Compound & Space group & System & Functional & Result \\
\hline
Sc3GaN4 & Cmmm & -1% biaxial strain in the (010) plane & r2SCAN & first-shell Ga bond distance (max.) 2.319 Å; lattice strain perpendicular to the (010) planes 0.955 % \\
GaCl2I & P-1 & - & HSE06+D3 & first-shell Ga bond distance (max.) 2.136 Å \\
orthorhombic lanthanum gallate & Pnma, #62 & (001) in-plane biaxial strain of +0.75% & r2SCAN & first-shell Ga bond distance (max.) 1.996 Å; lattice strain perpendicular to the (001) planes -0.584 % \\
orthorhombic Sc₂GaN₃ & Immm, #71 & - & r2SCAN & first-shell Ga bond distance (max.) 2.246 Å \\